First-principles data

With r2SCAN, we obtain for Ba3 N6 Sr1 Tc2 (P-3m1, no. 164) a V<sub>zz</sub> at the Sr nucleus of -9.39 ×10²¹ V/m², a strontium electric field gradient (EFG) asymmetry parameter of 0.00, an absolute value of eQV_zz/h at the strontium nucleus of 69.2 MHz, a highest nuclear quadrupole resonance frequency of strontium of 11.5 MHz, a V<sub>zz</sub> at the Tc nucleus of 22.7 ×10²¹ V/m² and a technetium electric field gradient (EFG) asymmetry parameter of 0.00.

With r2SCAN, we obtain for L10 TiIr a Re ε<sub>r</sub> at 633 nm wavelength of 15 and an imaginary permittivity ε″ at 633 nm of 26.